Computed values

Compound  Symmetry  System  Theory  Remark  Result
HfNb$_2$Si$_2$  -  (100) thin film, roughly 10 angstroms thick, using the ordered phase's crystallographic axes, outermost niobium atoms replaced by zirconium  DFT (PBEsol)  -  density of states N(E) averaged over approximately E$_F$ ± 0.2 eV 0.720 states/eV per atom
(110)-oriented cubic Ag$_2$AlY surface  Fm-3m, No. 225  9.5 Å slab  DFT (PBEsol)  -  density of states N(E) averaged over approximately E$_F$ ± 0.2 eV 0.551 states/eV per atom
(111)-oriented cubic Al$_2$CY$_6$ surface  Fm-3m, No. 225  22.1 Å slab  N12  -  density of states N(E) averaged over approximately E$_F$ ± 0.2 eV 0.723 states/eV per atom
Ti4Nb4Ir  I4/mmm  -  r2SCAN+SOC  -  density of states N(E) averaged over approximately E$_F$ ± 0.2 eV 1.358 states/eV per atom
(11-20)-oriented trigonal CoFeNi$_2$ surface  P-3m1, No. 164  7.4 Å slab  optB88-vdW  -  density of states N(E) averaged over approximately E$_F$ ± 0.2 eV 1.231 states/eV per atom; degree of spin polarisation around E$_F$ -77.03 %; maximum spin magnetic moment on a single atom 3.048 μ_B
(010)-oriented orthorhombic Bi$_3$Ni surface  Pnma, No. 62  10.2 Å slab  HISS  -  density of states N(E) averaged over approximately E$_F$ ± 0.2 eV 0.242 states/eV per atom
monoclinic Se$_2$Te$_2$TiZr  P2/m, No. 10  -  r2SCAN+D3(BJ)  -  density of states N(E) averaged over approximately E$_F$ ± 0.2 eV 0.227 states/eV per atom
MgY2Se3  -  (001) film, about 9 Å thick (on the ordered crystal's own axes), with Lu for the outermost Y  DFT (PBEsol)  -  density of states N(E) averaged over approximately E$_F$ ± 0.2 eV 0.581 states/eV per atom
Ag$_4$Zn$_5$  -  (100) thin film, t$_{film}$ ≈ 8 Å, surface ∥ parent {110}_cubic, outermost Ag → Cu  DFT (PBEsol)  -  density of states N(E) averaged over approximately E$_F$ ± 0.2 eV 0.305 states/eV per atom
(110)-oriented tetragonal Ir$_4$NiW$_5$ surface  P4/mmm, No. 123  7.7 Å slab  BEEF-vdW  -  density of states N(E) averaged over approximately E$_F$ ± 0.2 eV 0.873 states/eV per atom
(010)-oriented monoclinic C$_3$Cr$_2$Y$_2$ surface  C2/m, No. 12  8.4 Å slab  DFT (PBEsol)  -  density of states N(E) averaged over approximately E$_F$ ± 0.2 eV 0.625 states/eV per atom
Heusler ErAu₂In  -  -  r2SCAN meta-GGA  -  density of states N(E) averaged over approximately E$_F$ ± 0.2 eV 1.446 states/eV per atom; ⟨v$_F$⟩ 2.952 10⁵ m/s; degree of spin polarisation around E$_F$ -71.70 %; maximum spin magnetic moment on a single atom 2.875 μ_B
(11-20)-oriented trigonal Co$_2$Fe$_3$Ni surface  P3m1, No. 156  4.9 Å slab  DFT (PBEsol)  not the ground state  density of states N(E) averaged over approximately E$_F$ ± 0.2 eV 1.093 states/eV per atom; degree of spin polarisation around E$_F$ -63.60 %; maximum spin magnetic moment on a single atom 2.919 μ_B
(010)-oriented orthorhombic B$_3$C$_2$Gd$_2$ surface  Cmmm, No. 65  13.6 Å slab  HSE06 hybrid DFT  -  density of states N(E) averaged over approximately E$_F$ ± 0.2 eV 0.267 states/eV per atom; degree of spin polarisation around E$_F$ -15.62 %; maximum spin magnetic moment on a single atom 7.091 μ_B
(100)-oriented orthorhombic La$_7$Sr surface  Immm, No. 71  7.4 Å slab  HSE06 hybrid DFT  doubtful  density of states N(E) averaged over approximately E$_F$ ± 0.2 eV 1.109 states/eV per atom
Co3AuSn2  P-3m1  (10-10) surface, 11.2 Å film  r2SCAN+rVV10  -  density of states N(E) averaged over approximately E$_F$ ± 0.2 eV 0.575 states/eV per atom; degree of spin polarisation around E$_F$ -32.39 %; maximum spin magnetic moment on a single atom 1.973 μ_B
(100)-oriented orthorhombic Al$_3$MoTi$_2$ surface  Cmmm, No. 65  6.1 Å slab  r2SCAN+SOC  -  density of states N(E) averaged over approximately E$_F$ ± 0.2 eV 0.663 states/eV per atom
tetragonal Au$_2$Ho  I4/mmm, No. 139  -  TM  doubtful  density of states N(E) averaged over approximately E$_F$ ± 0.2 eV 2.039 states/eV per atom; ⟨v$_F$⟩ 1.312 10⁵ m/s; degree of spin polarisation around E$_F$ -84.19 %
(100)-oriented orthorhombic Al$_2$B$_2$Mn$_3$ surface  Cmmm, No. 65  5.7 Å slab  r2SCAN meta-GGA  -  density of states N(E) averaged over approximately E$_F$ ± 0.2 eV 0.485 states/eV per atom; degree of spin polarisation around E$_F$ -10.05 %; maximum spin magnetic moment on a single atom 3.966 μ_B
(110)-oriented tetragonal Al$_4$Fe$_5$Ga surface  P4/mmm, No. 123  4.0 Å slab  r2SCAN meta-GGA  -  density of states N(E) averaged over approximately E$_F$ ± 0.2 eV 0.469 states/eV per atom; degree of spin polarisation around E$_F$ 9.36 %; maximum spin magnetic moment on a single atom 2.817 μ_B
tetragonal Ir$_3$MgZr$_2$  P4/mmm, No. 123  -  r2SCAN+SOC  -  density of states N(E) averaged over approximately E$_F$ ± 0.2 eV 0.487 states/eV per atom
(11-20)-oriented trigonal BaS$_3$Sc$_2$ surface  P-3m1, No. 164  9.5 Å slab  HSE06 hybrid DFT  -  density of states N(E) averaged over approximately E$_F$ ± 0.2 eV 0.354 states/eV per atom
monoclinic CrS$_6$Sb$_2$  C2/m, No. 12  nanosheet, 2-layer-thick film  BEEF-vdW  -  density of states N(E) averaged over approximately E$_F$ ± 0.2 eV 0.360 states/eV per atom; degree of spin polarisation around E$_F$ -31.96 %; maximum spin magnetic moment on a single atom 2.658 μ_B
orthorhombic MgRh$_2$Si  Cmcm, No. 63  -  r2SCAN meta-GGA  -  density of states N(E) averaged over approximately E$_F$ ± 0.2 eV 0.458 states/eV per atom